[PBEsol] AlInZr2 in I4/mmm, no. 139 (remark: without LO-TO splitting): highest optical phonon frequency at Γ = 260 cm-1
[PET-MAD-S 1.6 (machine-learned potential)] Ga2LaSc in P4/mmm, no. 123, -0.5% uniaxial deformation along [001] (remark: without LO-TO splitting): highest optical phonon frequency at Γ = 188 cm-1